DFT results

| Crystal | Space group | Method | Result |
|---|---|---|---|
| NiP₃O₉ | P1̄ | r2SCAN+U | electrons per atom (filled shells, Ni 3d) 8.1; band centre from the valence band top (filled shells, Ni 3d) -2.08 eV; electrons per atom (filled shells, P 3p) 1.1; band centre from the valence band top (filled shells, P 3p) -5.90 eV; electrons per atom (filled shells, O 2p) 5.0; band centre from the valence band top (filled shells, O 2p) -3.18 eV |
| Ni₅Al₂ | Cccm | r2SCAN | volume 11 Å³ per atom |